Q: What does r²SCAN give for Zr2Nb2CN3 (R3m)?
A: The volume is 11.6 Å³ per atom.

Q: What does PBEsol give for Ba<sub>3</sub>LaSr<sub>4</sub>Zn<sub>2</sub> (Amm2)?
A: The volume is 42.6 Å³ per atom.

Q: What does r2SCAN+rVV10 give for Zr2RuRh (Amm2)?
A: The volume is 17.7 Å³ per atom.

Task: estimate the PBEsol result for AlGaSb<sub>2</sub>O<sub>8</sub> (Cm).
Answer: volume 12.2 Å³ per atom